Np-Al compound NpAl3 (Pm-3m) by DFT-LDA -> theoretical HOMO-LUMO energy gap ΔEHL 0.000 eV
InGa3Sb4 (Pmm2), As substituting for Sb (next to 4 Ga), 1 in 16 by TM -> theoretical HOMO-LUMO energy gap ΔEHL 0.028 eV
Cd2Hg2STe3 (Cm), As-for-Te substitution (As(Te)) (site 1 of 3), dopant: As, 16.7% by HSE06 hybrid DFT -> theoretical HOMO-LUMO energy gap ΔEHL 0.000 eV
yttrium cobalt fluoride (YCoF5) (C2/c), S-for-F substitution (S(F)) (2-fold site), 1/20 substitution by HSE12s -> theoretical HOMO-LUMO energy gap ΔEHL 2.486 eV, net spin magnetization integrated over the cell 13 Bohr magnetons, max. atomic spin moment ms 2.794 Bohr magnetons